Simulation summary

Task: estimate the PET-OMat-S (machine-learned potential) result for TiSnS2Se2 [Cm, no. 8] (-2.4% uniaxial strain parallel to [100]).
Answer: total energy per atom referenced to zero strain 2.190 meV/atom and uniaxial stress (+ tensile, − compressive) -1.218 GPa

Q: What does rigid-ion Morse (force field) give for rutile SnO2 [P42/mnm] (+2% biaxial strain in the (001) plane, other dimensions held)?
A: The total energy per atom referenced to zero strain is 13.76 meV/atom and the mean in-plane stress (negative in compression) is 8.751 GPa.

Q: What does r2SCAN give for ordered In0.75Ga0.25Te [I422, no. 97] ((110) in-plane biaxial strain of +3%)?
A: The total energy per atom referenced to zero strain is 9.190 meV/atom and the mean in-plane stress (negative in compression) is 1.468 GPa.

Q: What does MACE-MPA-0 (machine-learned potential) give for HfZr2Ni3Al3 [Amm2, no. 38] (+2.25% biaxial strain in (001), no Poisson relaxation)?
A: The total energy per atom referenced to zero strain is 14.65 meV/atom and the mean in-plane stress (negative in compression) is 6.162 GPa.

Task: estimate the Vashishta (force field) result for 2H-SiC [P63mc, no. 186] ((0001) in-plane biaxial strain of -0.75%).
Answer: total energy per atom referenced to zero strain 1.655 meV/atom and mean in-plane stress (negative in compression) -3.523 GPa

Task: estimate the MACE-MPA-0 (machine-learned potential) result for TlFeO3 [R-3c, no. 167] ((10-10) in-plane biaxial strain of -2%).
Answer: total energy per atom referenced to zero strain -1.201 meV/atom and mean in-plane stress (negative in compression) -1.138 GPa

Q: What does r2SCAN give for Ruddlesden-Popper Sr2ZrO4 [I4/mmm, no. 139] (+1% [110] uniaxial strain, lateral dimensions fixed)?
A: The total energy per atom referenced to zero strain is 0.869 meV/atom and the uniaxial stress (+ tensile, − compressive) is 2.074 GPa.

Q: What does PET-OMat-S (machine-learned potential) give for HfZrSe4 [Pc] (+2% biaxial strain in the (010) plane)?
A: The total energy per atom referenced to zero strain is 7.797 meV/atom and the mean in-plane stress (negative in compression) is 2.613 GPa.

Q: What does PET-OMat-S (machine-learned potential) give for RuIrCo [Imm2] (-0.8% uniaxial strain along [001])?
A: The total energy per atom referenced to zero strain is 1.074 meV/atom and the uniaxial stress (+ tensile, − compressive) is -3.485 GPa.

Q: What does MACE-MPA-0 (machine-learned potential) give for YScTa2O8 [P2, no. 3] (+0.75% uniaxial strain parallel to [100])?
A: The total energy per atom referenced to zero strain is 0.333 meV/atom and the uniaxial stress (+ tensile, − compressive) is 1.159 GPa.

Task: estimate the PBE+D3(BJ) result for Mo2S2SeTe [P3m1, no. 156] (+2% uniaxial strain parallel to [0001]).
Answer: total energy per atom referenced to zero strain 1.220 meV/atom and uniaxial stress (+ tensile, − compressive) 1.134 GPa

Q: What does PET-OMAD-S (machine-learned potential) give for a sheet of Hf2Se3S (+0.8% uniaxial strain along a shortest lattice vector)?
A: The total energy per atom referenced to zero strain is 0.476 meV/atom and the σ2D (uniaxial, tensile positive) is 0.490 N/m.

Task: estimate the PBEsol result for LaLuAl2O6 [R32, no. 155] ((0001) in-plane biaxial strain of +2.4%) (remark: doubtful).
Answer: total energy per atom referenced to zero strain 16.54 meV/atom

Task: estimate the PBEsol result for Ag2InScO4 [P-3m1, no. 164] ((0001) in-plane biaxial strain of +2%).
Answer: total energy per atom referenced to zero strain 6.680 meV/atom and mean in-plane stress (negative in compression) 4.002 GPa

Q: What does MACE-MPA-0 (machine-learned potential) give for CaPbTi2O6 [P4mm, no. 99] (+1.5% [110] uniaxial strain, lateral dimensions fixed)?
A: The total energy per atom referenced to zero strain is 1.614 meV/atom and the uniaxial stress (+ tensile, − compressive) is 2.495 GPa.

Q: What does PET-OMAD-S (machine-learned potential) give for tetragonal SrC2 [I4/mmm] (+1.5% uniaxial strain along [110])?
A: The total energy per atom referenced to zero strain is 1.179 meV/atom and the uniaxial stress (+ tensile, − compressive) is 1.311 GPa.